HSE06 on r2SCAN geometries predicts that a Ga atom (with a share of the trapped electrons; neighbours O at 1.90, 1.91 and 1.93 Å; nearest metal Zn at 2.60 Å; 5.35 Å from the defect) at interstitial H (charge -1; as a hydroxyl; nearest metals Zn at 2.5 Å, Zn at 2.6 Å, Ga at 2.7 Å, Zn at 2.7 Å and Ga at 2.7 Å) in amorphous gallium-zinc oxide (1:2 Ga:Zn) (remark: such values missed their lab check; a learned potential made the glass; metals trap two of the electrons, and in HSE06 such forms are almost never as stable as charge +1; includes a lasting rearrangement of the glass; the sign means little, as η is near 1) has a ⁷¹Ga quadrupolar coupling constant C_Q of -22.3 MHz and an asymmetry ηQ of the quadrupole coupling tensor of 0.92.
r²SCAN predicts that a Ga atom (bonded to 5 O at 1.87 to 2.02 Å) in amorphous In-Ga oxide (In:Ga = 1:1) (defect-free, quenched sample 8) (remark: such values missed their lab check; a learned potential made the glass) has a ⁷¹Ga quadrupolar coupling constant C_Q of 15.5 MHz and an asymmetry ηQ of the quadrupole coupling tensor of 0.71.
r²SCAN gives a Ga atom (bonded to 4 O at 1.83 to 1.90 Å) (the 2nd highest in coupling of 3 such) in amorphous Ga-Zn oxide (Ga:Zn = 2:1) (defect-free, quenched sample 6) (remark: such values missed their lab check; a learned potential made the glass) a ⁷¹Ga quadrupolar coupling constant C_Q of 12.4 MHz and an asymmetry ηQ of the quadrupole coupling tensor of 0.68.
LAK on r2SCAN geometries gives a Ga atom (bonded to 5 O; 2.34 Å from the defect) at interstitial H (charge -1; as a hydroxyl; nearest metals Ga at 2.3 Å, Ga at 2.3 Å, Ga at 2.7 Å, In at 2.8 Å and In at 2.9 Å) in a-In–Ga–Zn–O with cation ratio In:Ga:Zn = 2:3:1 (remark: such values missed their lab check; a learned potential made the glass; metals trap two of the electrons, and in HSE06 such forms are almost never as stable as charge +1) a ⁷¹Ga quadrupolar coupling constant C_Q of -17.0 MHz.
HSE06 on r2SCAN geometries gives a Ga atom (bonded to 4 O; 2.98 Å from the defect) at an O vacancy with one H 2.1 Å away (charge -1; as H on metal; the missing O was bonded to 2 In, 1 Ga and 1 Zn; the metals nearest to the vacant site are In at 1.3 Å, In at 2.1 Å, Ga at 2.3 Å, Zn at 2.7 Å and Ga at 3.4 Å) in a-InGaZnO4 (cooling rate 3 K/ps) (remark: such values missed their lab check; a learned potential made the glass; metals trap two of the electrons, and in HSE06 such forms are almost never as stable as charge +1) a ⁷¹Ga quadrupolar coupling constant C_Q of -23.0 MHz.
HSE06 on r2SCAN geometries predicts that a Ga atom (bonded to 4 O; 3.89 Å from the defect) (the lower in coupling of 2 such) at an O vacancy holding one H (charge +1; as H on metal; the missing O was bonded to 1 In and 2 Zn; nearest metals Zn at 1.9 Å, Zn at 1.9 Å, In at 2.8 Å, Ga at 3.2 Å and Ga at 3.4 Å) in a-In–Ga–Zn–O with cation ratio In:Ga:Zn = 1:1:2 (remark: such values missed their lab check; a learned potential made the glass; the sign means little, as η is near 1) has a ⁷¹Ga quadrupolar coupling constant C_Q of -19.1 MHz.
LAK on r2SCAN geometries predicts that a Ga atom (neighbours O at 1.88, 1.89, 2.02 and 2.06 Å; H at 1.66 Å; nearest metal Zn at 3.04 Å; 1.66 Å from the defect) at interstitial H (charge -1; as H on metal; nearest metals Ga at 1.7 Å, Ga at 1.8 Å, Ga at 2.6 Å, Zn at 2.7 Å and In at 3.1 Å) in a-In–Ga–Zn–O with cation ratio In:Ga:Zn = 1:4:1 (remark: such values missed their lab check; a learned potential made the glass; usually not the lowest form at this charge) has a ⁷¹Ga quadrupolar coupling constant C_Q of -13.3 MHz and an asymmetry ηQ of the quadrupole coupling tensor of 0.18.
LAK on r2SCAN geometries predicts that a Ga atom (bonded to 4 O; 3.42 Å from the defect) at an O vacancy holding one H (charge +1; as H on metal; the missing O was bonded to 3 Ga; nearest metals Ga at 1.9 Å, Ga at 2.2 Å, Ga at 2.5 Å, Ga at 3.4 Å and Ga at 3.4 Å) in amorphous indium-gallium oxide (1:5 In:Ga) (remark: such values missed their lab check; a learned potential made the glass; includes a lasting rearrangement of the glass) has a ⁷¹Ga quadrupolar coupling constant C_Q of 22.5 MHz.